First-principles data

r2SCAN meta-GGA run on LaLiTe2 [R-3m, no. 166] finished: E_f = -1.61 eV atom⁻¹
DFT (PBEsol) run on In5GaP5Bi [Pmm2, no. 25] finished: E_f = -0.14 eV atom⁻¹
r2SCAN meta-GGA run on SnAgP [R3m, no. 160] finished: E_f = 0.05 eV atom⁻¹
DFT (PBEsol) run on TaBiSe4 [I4_1/a, no. 88] finished: E_f = -0.32 eV atom⁻¹
DFT (PBEsol) run on Pt4S2SeOTe4 [Cm, no. 8] (remark: doubtful: it includes the strain energy of another functional's geometry) finished: E_f = -0.28 eV atom⁻¹
DFT-LDA run on ordered Mg0.5Cd0.5Se0.5S0.5 [I4_1md, no. 109] finished: E_f = -0.96 eV atom⁻¹
HSE06 hybrid DFT run on Al5N2AsSb2 [R3m, no. 160] finished: E_f = -0.29 eV atom⁻¹
r2SCAN meta-GGA run on Rb2AsOF5 [I4mm, no. 107] finished: E_f = -2.55 eV atom⁻¹